Within DFT-r2SCAN, NdHfAl2 (R-3m) is found to have a ΔH_f of -0.4 eV per atom. orthorhombic Sn3BN5 (Pbam) was studied in DFT-r2SCAN, where its ΔH_f equals -0.1 eV per atom. Within DFT-r2SCAN, orthorhombic Sn2AuCu5 (Pmm2) is found to have a ΔH_f of 0.0 eV per atom. Within r²SCAN+rVV10, trigonal Sn2ZrSe6 (P-3m1) is found to have a ΔH_f of -0.8 eV per atom. Within DFT-r2SCAN, trigonal TiCr2FeTe6 (P-31m) is found to have a ΔH_f of -0.5 eV per atom. Within DFT-r2SCAN, CaNiAu5As3 (Cmc21) is found to have a ΔH_f of -0.2 eV per atom. tetragonal SnZrGe (P4/nmm) was studied in DFT-r2SCAN, where its ΔH_f equals -0.4 eV per atom. orthorhombic Sc2FeYO6 (Ibca) was studied in r²SCAN+U, where its ΔH_f equals -3.3 eV per atom.